## BaPbMgTeO6 (F-43m)
r²SCAN results
mass density: 7.51 g/cm³
decomposition energy (negative if stable): 4 meV/atom
atomisation energy per atom: 4.65 eV atom⁻¹

## (C3AsN3F8)3(C3AsN3IF7) (P1), (101) surface
r2SCAN+rVV10 results
E_surf: 0.11 J/m²

## Ba6Bi6ICl29 (C2)
HSEsol results
magnetic moment per atom: 0.00 μ_B/atom

## YCoNi3B (P6/mmm)
r²SCAN results
formation energy from the elements: -0.37 eV atom⁻¹

## LiNi16IrO18 (P-31m)
r2SCAN+U results
V/N: 9.2 Å³/atom

## Nb2Sn2C (R-3m)
r2SCAN+rVV10 results
formation energy from the elements: -0.34 eV atom⁻¹

## diantimony tritelluride (C2/m)
rev-vdW-DF2 results
area-weighted mean surface energy from the Wulff construction: 0.32 J/m²
Wulff area ratio A_{hkl}/A_total for the dominant form: 30 %
Wulff shape flatness: 1.51
particle elongation (Gibbs–Wulff construction): 1.25
sphericity of the Wulff shape: 0.87
formation energy of a 5-nanometer particle: -0.014 eV atom⁻¹

## Ta3W5Mo4 (C2/m), (20-1) face
r²SCAN results
E_surf: 3.55 J/m²

## RbZn3GaS5 (P2221)
r²SCAN results
mass density: 3.93 g/cm³
decomposition energy (negative if stable): 52 meV/atom
atomisation energy per atom: 3.31 eV atom⁻¹

## Ti7MoN8 (Fm-3m), (100) face
r²SCAN results
remark: on the Ti3MoN4 side of (100), O next to Mo, H to Mo and N
activation barrier Ea for H2O(ads) dissociation calculated with the r2SCAN functional: 0.36 eV
transition-state energy ETS for dissociative adsorption of H2O (r²SCAN): -0.36 eV

## lithium iron dioxide (Fd-3m)
r2SCANh results
largest local moment: 4.00 Bohr magnetons
saturation magnetisation μ_0M_s: 1.62 T
expt.: LiFeO2 (tetragonal, I41/amd): ordered moment 4.5 μB (for Fe, 77 K)

## Ag2CuPO4 (P1)
DD-RSH-CAM with spin-orbit coupling results
calculated energy band gap: 2.47 eV